Computed values

crystal & space group & system & functional & specific surface energy [J m⁻²] \\
\hline
Zr9Mo4Co & P63/mmc & (10-13) surface, no spin & r²SCAN & 2.1 \\